Q: What does DFT-r2SCAN give for La2NiCuZn4 [#38]?
A: The interband ε2 (3 eV) is 13 and the interband ε2 (5 eV) is 6.2.

Task: estimate the DFT-r2SCAN result for Ta3Pd2 [#139].
Answer: interband ε2 (0.5 eV) 51, interband ε2 (0.75 eV) 47, interband ε2 (1 eV) 33, interband ε2 (1.25 eV) 26, interband ε2 (1.5 eV) 17 and interband ε2 (2 eV) 18

Q: What does DFT-r2SCAN give for RbMo3Se3 [#176]?
A: The interband ε2 (0.5 eV) is 0.00, the interband ε2 (0.75 eV) is 0.00, the interband ε2 (1 eV) is 0.00, the interband ε2 (1.25 eV) is 0.03, the interband ε2 (1.5 eV) is 2.6 and the interband ε2 (2 eV) is 2.6.

Task: estimate the DFT-r2SCAN result for TiNiIr [P63/mmc].
Answer: interband ε2 (0.5 eV) 46, interband ε2 (0.75 eV) 32, interband ε2 (1 eV) 16, interband ε2 (1.25 eV) 21, interband ε2 (1.5 eV) 28 and interband ε2 (2 eV) 24

Task: estimate the DFT-r2SCAN result for Sc6CP2Se3 [#12].
Answer: interband ε2 (0.5 eV) 8.0, interband ε2 (0.75 eV) 4.8, interband ε2 (1 eV) 3.0, interband ε2 (1.25 eV) 2.0, interband ε2 (1.5 eV) 2.2 and interband ε2 (2 eV) 4.6

Q: What does DFT-r2SCAN give for Pd2AuGe4 [#166]?
A: The interband ε2 (0.5 eV) is 80, the interband ε2 (0.75 eV) is 47, the interband ε2 (1 eV) is 33, the interband ε2 (1.25 eV) is 32, the interband ε2 (1.5 eV) is 25 and the interband ε2 (2 eV) is 23.

Task: estimate the DFT-r2SCAN result for Sr3Pd7B2 [#166].
Answer: interband ε2 (3 eV) 9.6 and interband ε2 (5 eV) 5.5

Task: estimate the DFT-r2SCAN result for LaZn11 [#141].
Answer: interband ε2 (0.5 eV) 71, interband ε2 (0.75 eV) 58, interband ε2 (1 eV) 41, interband ε2 (1.25 eV) 42, interband ε2 (1.5 eV) 53 and interband ε2 (2 eV) 46

Q: What does DFT-r2SCAN give for V2CrSi [#40]?
A: The interband ε2 (0.5 eV) is 90, the interband ε2 (0.75 eV) is 60, the interband ε2 (1 eV) is 57, the interband ε2 (1.25 eV) is 47, the interband ε2 (1.5 eV) is 38 and the interband ε2 (2 eV) is 36.

Task: estimate the DFT-r2SCAN result for MgZr8 [I4/mmm].
Answer: interband ε2 (0.5 eV) 116, interband ε2 (0.75 eV) 73, interband ε2 (1 eV) 53, interband ε2 (1.25 eV) 33, interband ε2 (1.5 eV) 25 and interband ε2 (2 eV) 19

Task: estimate the DFT-r2SCAN result for Sc8P3NSe3 [#166].
Answer: interband ε2 (3 eV) 8.5 and interband ε2 (5 eV) 7.9

Task: estimate the DFT-r2SCAN result for Y6AuSe3S2 [#12].
Answer: interband ε2 (0.5 eV) 32, interband ε2 (0.75 eV) 36, interband ε2 (1 eV) 29, interband ε2 (1.25 eV) 25, interband ε2 (1.5 eV) 18 and interband ε2 (2 eV) 8.6

Task: estimate the DFT-r2SCAN result for LaPdAg2 [Cmcm].
Answer: interband ε2 (0.5 eV) 48, interband ε2 (0.75 eV) 38, interband ε2 (1 eV) 33, interband ε2 (1.25 eV) 26, interband ε2 (1.5 eV) 22 and interband ε2 (2 eV) 13

Task: estimate the DFT-r2SCAN result for ScMg4Ag5 [P4/mmm].
Answer: interband ε2 (0.5 eV) 109, interband ε2 (0.75 eV) 38, interband ε2 (1 eV) 17, interband ε2 (1.25 eV) 12, interband ε2 (1.5 eV) 11 and interband ε2 (2 eV) 12

Q: What does DFT-r2SCAN give for LaYCu4 [#71]?
A: The interband ε2 (0.5 eV) is 94, the interband ε2 (0.75 eV) is 76, the interband ε2 (1 eV) is 45, the interband ε2 (1.25 eV) is 30, the interband ε2 (1.5 eV) is 19 and the interband ε2 (2 eV) is 7.1.

Q: What does DFT-r2SCAN give for CuAuGa [#40]?
A: The interband ε2 (3 eV) is 13 and the interband ε2 (5 eV) is 5.5.